Formula; Symmetry; Case; Theory; Remark; Isotropic hyperfine interaction with the oxygen-17 nucleus [MHz]; b(¹⁷O) in A∥ = a + 2b [MHz]; C_Q(¹⁷O) [MHz]; η_Q; net unpaired spin inside the atomic Voronoi polyhedron [electrons]; Site-projected net spin of s character (PAW sphere) [electrons]
HfZrO4 (hafnium zirconate); Pc; Cu dopant on a Hf site (CuHf), polar orthorhombic phase, Hf and Zr in alternate (001) planes, charge +1, spin 2, about C1 symmetry, nucleus: O with 1 Cu at 1.95 Å, 1 Hf at 2.13 Å and 2 Zr at 2.15 to 2.28 Å, 1.95 Å from the atom with the most spin; HSE06; "this charge is never the stable one; a lower, rearranged state exists"; -14.3; -9.09; -3.72; 0.35; 0.213; 0.008